DFT results

We ran rev-vdW-DF2 on Rb₃TlCl₄ in No. 139 and found that its elastic constant C13 is 5.05 GPa, its elastic constant C33 is 44.95 GPa, its elastic constant C44 is 4.50 GPa, its Poisson's ratio (Hill average) is 0.296, its longitudinal speed of sound in a polycrystal is 2.897 km/s and its transverse speed of sound in a polycrystal is 1.558 km/s.
When Cs₂KYNb₂O₈ in No. 156 is calculated with r2SCAN, the volume is 19.6 Å³/atom.
We ran r2SCAN on LaSc₄ in No. 139 and found that its bulk modulus is 45 GPa.
When Lu₃ScN₂O₃ in No. 8 is calculated with r2SCAN, the energy of formation is -2.85 eV/atom.
When pyrochlore Lu₂Ti₂O₇ (uniaxially strained by -0.5% along [001]) is calculated with PET-OMAD-S+D3(BJ) (machine-learned potential), the volume is 11.2 Å³/atom.
When Cs₂TeCl₄Br₂ in No. 139 is calculated with HISS (remark: without LO-TO splitting), the top optical phonon is 282 cm-1.
When PbGaAlSe4 in P4/nbm is calculated with MS0, the energy of formation is -0.71 eV/atom.
When TaHf2Mo3Al2 in C2 is calculated with r2SCAN, the energy of formation is -0.17 eV/atom.
We ran r2SCAN on PtAl₅ in No. 164 and found that its density of states within about 0.2 eV of the Fermi level is 0.358 states/eV per atom.
We ran r2SCAN+D3(BJ) on Mg3BN3 in P63/m and found that its calculated smallest direct gap is 3.181 eV.
We ran PBEsol on BeZnGe₂N₄ in No. 82 and found that its elastic constant C13 is 144.5 GPa, its elastic constant C33 is 300.2 GPa, its elastic constant C44 is 163.4 GPa, its Poisson's ratio (Hill average) is 0.244, its longitudinal speed of sound in a polycrystal is 7.872 km/s and its transverse speed of sound in a polycrystal is 4.580 km/s.
When KBr₃ in No. 2 is calculated with GW (G₀W₀@PBE), the calculated band gap is 3.83 eV.
When Ir₃Si₂ in No. 164 is calculated with SCAN, the energy of formation is -0.73 eV/atom.
We ran r2SCAN on MnAlSn in No. 107 (remark: without LO-TO splitting) and found that its top optical phonon is 375 cm-1.
When NiCu₂Sn₂ in No. 187 (in the unit cell of PdCu₂Sn₂) is calculated with HSE06 (remark: without LO-TO splitting), the top optical phonon is 187 cm-1.
When In2Al4P5As in P3m1 is calculated with LDA, the energy of formation is -0.44 eV/atom.
We ran PBEsol+DMFT on Ni₃Zn in No. 123 and found that its largest lasting moment of a d shell in the paramagnet is 0.291 μB, its largest instantaneous moment of a d shell is 1.030 μB and its mass enhancement of the quasiparticles is 1.987.
When FeZn3Te4 in P-42m is calculated with r2SCAN, the net moment is 0.00 μB/atom.
When rhombohedral BaTiO3 in R3m (-0.8% biaxial strain in the (11-20) plane) is calculated with BEEF-vdW, the energy relative to the unstrained cell is 1.400 meV/atom and the mean in-plane stress, positive in tension is -1.759 GPa.
When SrNiMnZn in No. 160 is calculated with HSE06, the calculated band gap is 0.00 eV.
We ran MS1 on TiNb₂C₂ in No. 71 and found that its energy of formation is -0.63 eV/atom.
We ran LAK on NiAl₄Ge in No. 123 and found that its density of states within about 0.2 eV of the Fermi level is 0.277 states/eV per atom.
We ran r2SCAN on ScGa₂AlN₄ in No. 156 ((0001)-plane biaxial strain: -3%) and found that its strain normal to the (0001) plane is 1.924 %.
We ran HSE06 on Mg₂Zn₃S₃Te₂ in No. 160 (uniaxially strained by +2% along [11̄00]) (remark: without LO-TO splitting) and found that its top optical phonon is 364 cm-1.